{"compound": "Ca6PtO8", "space_group": "Fm-3m", "method": "HSE03", "computed maximum bandgap in the neighbourhood of the Fermi energy [eV]": 3.325, "computed occupied-unoccupied gap [eV]": 3.325}
{"compound": "α-Bi8K2Se13", "system": "Sb on the Se site (Sb_Se) (site 4 of 7), 1 in 26", "experiment": "undoped Bi8K2Se13 (β, P21/m): band gap 0.59 eV (298 K)", "method": "HSE06 hybrid DFT", "computed maximum bandgap in the neighbourhood of the Fermi energy [eV]": 0.661, "computed occupied-unoccupied gap [eV]": 0.000}
{"compound": "Ag6Au5Zn (001)", "space_group": "Immm", "system": "12.0 Å film", "method": "DFT (PBEsol)", "work function Φ [eV]": 4.70}
{"compound": "AlN3Zr4", "space_group": "P63/mmc", "system": "neutral Al-on-N antisite (Al_N) (site 2 of 2), 48-atom cell", "method": "N12", "density of states N(E) averaged over approximately E_F ± 0.4 eV [states/eV per atom]": 0.299}